Simulation summary

4H-SiC sample with 10^17.9 aluminum impurity atoms per cubic centimeter, grown at an anion share of 1 and a temperature of 1200 °C; our DFT code (r2SCAN); log10 of the free hole concentration p in cm⁻³: 17.38; dopant chemical potential relative to saturation: -0.817 eV
ZnSe, doped with 10^16.5 cm⁻³ N, grown at 900 °C with anion share 0.45; VASP (PBEsol); log10 of the free hole concentration p in cm⁻³: 16.54; acceptor level EA: 0.0820 eV; decimal logarithm of the compensation charge density in cm⁻³: 12.34; dopant chemical potential relative to saturation: -0.167 eV
MoS2 with 15% WS2, doped with 10^17.85 cm⁻³ P, grown at 650 °C with anion share 0.62; our DFT code (r2SCAN); log10 of the free hole concentration p in cm⁻³: 17.44; log10 of the solid solubility limit in atoms/cm³: 17.88; dopant chemical potential relative to saturation: -0.00809 eV
SnO, doped with 10^17.5 cm⁻³ Li, grown at 400 °C with anion share 1; VASP (PBEsol); log10 of the free hole concentration p in cm⁻³: 19.35; acceptor level EA: 0.0606 eV; log10 of the solid solubility limit in atoms/cm³: 18.94; dopant chemical potential relative to saturation: -0.209 eV
SnS, doped with 10^18.72 cm⁻³ Tl, grown at 400 °C with anion share 1; HSE (33% exact exchange) defect energies in mass action; log10 of the free hole concentration p in cm⁻³: 18.86; decimal logarithm of the compensation charge density in cm⁻³: 13.65; dopant chemical potential relative to saturation: -0.163 eV
SnS (dopant: Na, doping density: 10^19.6/cm³, growth: 700 °C at anion share 1); VASP (PBEsol); log10 of the free hole concentration p in cm⁻³: 20.18; log10 of the solid solubility limit in atoms/cm³: 20.73; dopant chemical potential relative to saturation: -0.405 eV
crystal of ZnTe with copper doping of 10^16 per cm³, thermally annealed at 500 °C following 850 °C growth at anion share 1 under hydrogen at 10^−1 bar; VASP (PBEsol); log10 of the free hole concentration p in cm⁻³: 19.19; acceptor level EA: 0.0622 eV; decimal logarithm of the compensation charge density in cm⁻³: 13.92; dopant chemical potential relative to saturation: -1.32 eV
Ge, doped with 10^20.05 cm⁻³ Ga, grown at 700 °C; our DFT code (r2SCAN); log10 of the free hole concentration p in cm⁻³: 20.05; log10 of the solid solubility limit in atoms/cm³: 20.82
GaAs (dopant: Mg, doping density: 10^16.5/cm³, growth: 800 °C at anion share 0.05); VASP (PBEsol with hybrid band edges); log10 of the free hole concentration p in cm⁻³: 16.61; decimal logarithm of the compensation charge density in cm⁻³: 12.45; dopant chemical potential relative to saturation: -0.714 eV
GeSi alloy (Si fraction: 50%, dopant: B, doping level: 10^19.2/cm³, growth temperature: 900 °C); VASP (PBEsol with hybrid band edges); log10 of the free hole concentration p in cm⁻³: 19.20; acceptor level EA: 0.0172 eV; dopant chemical potential relative to saturation: -0.0442 eV
InP incorporating 20% AlP and 10^18.3 magnesium atoms per cm³, grown at 720 °C with anion share 0.9 under a hydrogen pressure of 10^−1 bar and subsequently heat-treated at 550 °C; our DFT code (r2SCAN); log10 of the free hole concentration p in cm⁻³: 18.17; acceptor level EA: 0.0446 eV; decimal logarithm of the compensation charge density in cm⁻³: 14.39; log10 of the solid solubility limit in atoms/cm³: 17.86; dopant chemical potential relative to saturation: 0.150 eV
crystal of BP with beryllium doping of 10^18.1 per cm³, thermally annealed at 700 °C following 1100 °C growth at anion share 0.3 under hydrogen at 10^−1 bar; VASP (PBEsol with hybrid band edges); log10 of the free hole concentration p in cm⁻³: 17.87; acceptor level EA: 0.0792 eV; log10 of the solid solubility limit in atoms/cm³: 19.11; dopant chemical potential relative to saturation: -0.530 eV
SnSe (dopant: Na, doping density: 10^20.03/cm³, growth: 400 °C at anion share 1); our DFT code (r2SCAN); log10 of the free hole concentration p in cm⁻³: 20.05; acceptor level EA: 0.00104 eV; decimal logarithm of the compensation charge density in cm⁻³: 14.24; log10 of the solid solubility limit in atoms/cm³: 20.18; dopant chemical potential relative to saturation: -0.0532 eV
silicon containing 10^20.07 gallium atoms per cm³ and grown at 1200 °C; VASP (PBEsol); log10 of the free hole concentration p in cm⁻³: 20.07; log10 of the solid solubility limit in atoms/cm³: 20.35; dopant chemical potential relative to saturation: -0.113 eV
WS₂ (dopant: Nb, doping density: 10^20.3/cm³, growth: 1100 °C at anion share 0); our DFT code (r2SCAN); log10 of the free hole concentration p in cm⁻³: 20.30; dopant chemical potential relative to saturation: -0.0441 eV
WSe₂ (dopant: Nb, doping density: 10^20.7/cm³, growth: 1100 °C at anion share 0.65); VASP (PBEsol); log10 of the free hole concentration p in cm⁻³: 20.70; acceptor level EA: 0.0789 eV; log10 of the solid solubility limit in atoms/cm³: 21.23; dopant chemical potential relative to saturation: -0.383 eV